Computed values

Within r2SCAN+rVV10, MnNiSn (P6<sub>3</sub>/mmc) is found to have an energy of formation of -0.22 eV per atom.

Si substituting for As in As<sub>2</sub>Te<sub>3</sub> (P-1) (1 in every 18 substituted) was studied in r2SCAN+D3(BJ), where its lattice constant a equals 4.028 Å, its lattice constant b equals 4.033 Å, its lattice constant c equals 10.20 Å, its mean distance from the doped site to its 6 nearest neighbours equals 2.810 Å and its change in volume per atom equals -0.440 %.

Within HSE, a (100)-oriented surface of Ti<sub>5</sub>Ge (Cmmm) (thickness t = 5.8 Å) (remark: doubtful: it includes the strain energy of another functional's geometry) is found to have a surface energy of 1.83 J/m².

Co<sub>3</sub>In<sub>2</sub>O<sub>8</sub> (C2/m) was studied in HSE, where its energy of formation equals -1.34 eV per atom.

Within r²SCAN, Ag substituting for Pt in LaPtAs (P6<sub>3</sub>/mmc) (1 in every 8 substituted) is found to have a density of states within about 0.4 eV of the Fermi level of 0.437 states/eV per atom.

Pd<sub>3</sub>Se (I-4) was studied in TM (remark: doubtful: it includes the strain energy of another functional's geometry), where its energy of formation equals -0.17 eV per atom.

Within HSE, CaPbCu<sub>2</sub>As<sub>2</sub>F<sub>2</sub> (Imma) is found to have a volume of 17.7 Å³ per atom.

Within PBEsol+SOC, a (0001)-oriented surface of DyOF (R-3m) (thickness t = 12.6 Å) is found to have a density of states within about 0.2 eV of the Fermi level of 2.373 states/eV per atom, a largest spin moment on one atom of 4.749 μB and a largest orbital moment on one atom, in size of 2.663 μB.

A (010)-oriented surface of Rh2O3(II)-type Ga<sub>2</sub>O<sub>3</sub> (thickness t = 7.5 Å) was studied in r2SCAN+D3(BJ)-ATM, where its electron affinity equals 5.29 eV. Measurements on Ga2O3 (C2/m) find an electron affinity of 4 eV.

ordered PtSe<sub>1.5</sub>Te<sub>0.5</sub> (C2/m) was studied in rVV10, where its density of states within about 0.4 eV of the Fermi level equals 0.342 states/eV per atom.

Within optB86b-vdW, the (110) surface of TiW2Mn (F-43m) (4.3 Å film) is found to have a work function of 4.58 eV.

The (0001) facet of Cs2ThI6 (cesium thorium iodide) (P-3m1) (13.7 Å slab) was studied in HSE, where its theoretical band gap equals 4.19 eV.

Within DFT-LDA, the neutral C interstitial in Nb<sub>14</sub>WRh (Cmmm) (32-atom supercell) is found to have a density of states within about 0.4 eV of the Fermi level of 0.944 states/eV per atom.

A (110)-oriented film of Cs<sub>2</sub>Ga<sub>2</sub>As<sub>2</sub>O (thickness: approx. 8 Å, indexing: ordered cell, substitution: Rb for outermost Cs) was studied in HISS, where its theoretical smallest direct gap equals 2.277 eV.

Within HSE, S substituting for O (site 4 of 4) in La<sub>2</sub>ZnO<sub>4</sub> (C2/m) (with 4.17% sulfur) is found to have a lattice constant a of 14.11 Å, a lattice constant b of 3.823 Å, a lattice constant c of 9.997 Å, a mean distance from the doped site to its nearest neighbour of 2.225 Å and a change in volume per atom of 1.601 %.

Mo substituting for Al in ScAlO3 perovskite (Pnma) (1 in 8) was studied in r²SCAN, where its substitution energy equals 4.96 eV.

Within GGA-PBEsol, a neutral Zn antisite on the Ni site in ZnNi<sub>2</sub>Se<sub>4</sub> (I4<sub>1</sub>/amd) (28-atom supercell) is found to have a density of states within about 0.4 eV of the Fermi level of 0.556 states/eV per atom.

Pd<sub>7</sub>Ag<sub>6</sub> (R-3m) was studied in HSE12s (remark: doubtful), where its density of states within about 0.4 eV of the Fermi level equals 0.358 states/eV per atom.

A 2D sheet of Hf<sub>3</sub>S<sub>3</sub>Se<sub>2</sub>Te was studied in HSEsol, where its theoretical widest gap near the Fermi level equals 1.204 eV and its theoretical gap between filled and empty levels equals 1.204 eV.

A neutral Ta vacancy defect (next to 12 Co, 2 Nb and 2 Ta) in ordered Ta<sub>0.75</sub>Nb<sub>0.25</sub>Co<sub>2</sub> (P-4m2) (24-atom supercell) was studied in GGA-PBEsol, where its density of states within about 0.4 eV of the Fermi level equals 1.407 states/eV per atom, its spin polarisation near the Fermi level equals -3.33 %, its net spin moment of the cell equals 1.199 μB and its largest spin moment on one atom equals 0.109 μB.

A (100)-oriented surface of SrMg<sub>2</sub>PtSi (I4mm) (thickness t = 8.8 Å) was studied in GGA-PBEsol, where its density of states within about 0.2 eV of the Fermi level equals 0.533 states/eV per atom.

Within vdW-DF3-opt1, a (010)-oriented surface of CaCuIn<sub>2</sub> (Cmcm) (thickness t = 5.3 Å) (remark: doubtful: it includes the strain energy of another functional's geometry) is found to have a surface energy of 0.83 J/m².

A (010)-oriented surface of Zr<sub>2</sub>CoSi<sub>2</sub> (C2/m) (thickness t = 3.8 Å) was studied in HSE12s (remark: doubtful: it includes the strain energy of another functional's geometry), where its surface energy equals 2.56 J/m².

NbPt12Al3 (P4/mmm) was studied in v2-sregTM, where its density of states within about 0.4 eV of the Fermi level equals 0.459 states/eV per atom.

Within GGA-PBEsol, YSc3Ni4 (R-3m) is found to have an elastic constant C33 of 94.64 GPa, an elastic constant C44 of 50.39 GPa, a Poisson's ratio (Hill average) of 0.335, a longitudinal speed of sound in a polycrystal of 5.013 km/s, a transverse speed of sound in a polycrystal of 2.499 km/s and an elastic Debye temperature of 330.4 K.

The (010) surface of TlCdBr3 (Pnma) (4.1 Å film) was studied in HSE, where its theoretical band gap equals 4.71 eV.

Sc2In2Al3N7 (R-3m) was studied in PET-OMAD-S (machine-learned potential), where its shear modulus (Hill average) equals 127.6 GPa, its Young's modulus (Hill average) equals 320.3 GPa, its elastic constant C11 equals 413.7 GPa, its elastic constant C12 equals 146.0 GPa, its elastic constant C13 equals 95.37 GPa and its elastic constant C33 equals 460.6 GPa.

Within PET-OMat-S (machine-learned potential), a neutral Ti vacancy defect in TiIr<sub>5</sub> (Cmmm) (36-atom supercell, Ir-rich conditions) is found to have a defect formation energy of 2.06 eV.

Within GGA-PBEsol, Cl substituting for S (site 1 of 3) in Ge2SSe (P3m1) (1 in 12) is found to have a lattice constant a of 3.853 Å, a lattice constant c of 19.48 Å, a mean distance from the doped site to its 6 nearest neighbours of 2.852 Å and a change in volume per atom of 1.254 %.

Within PBEsol+SOC, a (001)-oriented surface of CeScSi (I4/mmm) (thickness t = 7.8 Å) is found to have a surface energy of 0.92 J/m².

Within GGA-PBEsol, Cd substituting for Au (site 2 of 3) in BaAu<sub>12</sub> (C2/m) (1 in every 24 substituted) is found to have a substitution energy of -0.53 eV.

Within GGA-PBEsol, a (10-10) film of FeCo4Pt (about 10 Å thick, with Ni for the outermost Co) is found to have a density of states within about 0.2 eV of the Fermi level of 0.993 states/eV per atom, a spin polarisation near the Fermi level of -65.70 % and a largest spin moment on one atom of 2.840 μB.